Compound	System	Theory	Result
gaseous PFBr2⁻	doublet, anion of: dibromofluorophosphine	ωB97X-D3(BJ)	stockholder (Hirshfeld) charge on P 0.10 e; stockholder (Hirshfeld) charge on F -0.16 e; q_Hirshfeld per Br atom -0.47 e; Hirshfeld spin density on P 0.80; Hirshfeld spin density on F 0.08; per-atom Br Hirshfeld spin population 0.06
gaseous PCl2(NCO)⁻	doublet, anion of: dichloro(isocyanato)phosphine	ωB97X-D3(BJ)	stockholder (Hirshfeld) charge on P 0.14 e; algebraically smallest Hirshfeld charge of an individual chlorine atom -0.47 e; most positive Hirshfeld charge on a single Cl atom -0.38 e; Hirshfeld charge on the isocyanato ligand -0.29 e; Hirshfeld spin density on P 0.74; lowest Hirshfeld spin population on a single Cl atom 0.04
gaseous PH2(SiH3)⁺	doublet, cation of: (silyl)phosphine	ωB97X-D3(BJ)	stockholder (Hirshfeld) charge on P 0.40 e; Hirshfeld charge of each terminal hydrogen attached directly to the central phosphorus 0.09 e; q_Hirshfeld(SiH3) 0.41 e; Hirshfeld spin density on P 0.85; Hirshfeld atomic spin population of each lone hydrogen atom on the central phosphorus 0.03; Hirshfeld spin population (Nα − Nβ) of the SiH₃ moiety 0.09
gaseous PCl2(OSiMe3)⁻	doublet, anion of: dichloro(trimethylsiloxy)phosphine	ωB97X-D3(BJ)	stockholder (Hirshfeld) charge on P 0.14 e; algebraically smallest Hirshfeld charge of an individual chlorine atom -0.44 e; most positive Hirshfeld charge on a single Cl atom -0.43 e; Hirshfeld charge on the trimethylsiloxo ligand -0.28 e; Hirshfeld spin density on P 0.75; per-atom Cl Hirshfeld spin population 0.06